| formula | symmetry | system | method | remark | result |
|---|---|---|---|---|---|
| rhombohedral CaMnF₆ | R-3 | - | HSE06 | - | net moment 0.4 μB/atom |
| hexagonal MgAu₂Al | P6₃/mmc | - | r2SCAN | - | volume 18 Å³/atom |
| rhombohedral Ga₅N₂P₂As | R3m | - | r2SCAN | - | lowest optical phonon at the zone centre (negative if imaginary) 54.19 cm⁻¹ |
| BaSnV2O8 | P-3m1 | - | PBEsol | doubtful | mean electron mass 3.16 m_e |
| tetragonal ordered Ba₀.₅Sr₀.₅Au₂O₂ | I-4m2 | - | LDA | - | computed band gap 1.2 eV |
| rhombohedral In₂Al₅Sb₄As₃ | R3m | at 2 GPa | PBEsol | without LO-TO splitting | top optical phonon 374 cm-1 |
| rhombohedral MgTl₂O₂ | R-3m | - | LDA | - | hole mass (harmonic mean over directions) 0.578 m_e |
| Sn5GeSi4C2 | Cm | +2% biaxial strain in the (001) plane | HSEsol | - | computed band gap 0.0 eV |
| tetragonal ZrTa₃Ge₄Te₄ | I4mm | - | r2SCAN | doubtful: it includes the strain energy of another functional's geometry | energy of formation -0.4 eV/atom |
| rhombohedral ordered Cd₀.₅Hg₀.₅Se₀.₂₅Te₀.₇₅ | R3m | - | r2SCAN | - | volume 34 Å³/atom |
| rhombohedral ZnSiAs₂ | R3m | -1% biaxial strain in the (11-20) plane | WC | - | density of states within about 0.2 eV of the Fermi level 0.143 states/eV per atom |
| orthorhombic GaAl₂B₂N₅ | Imm2 | - | HSE06 | - | energy of formation -1.0 eV/atom |